DFT results

formula  space group  functional  average Bader volume of Pd [Å3]  average Bader volume of Zn [Å3]  average Bader volume of Al [Å3]
orthorhombic Pd$_4$ZnAl intermetallic  Pnma  r2SCAN  17.4  11.4  5.6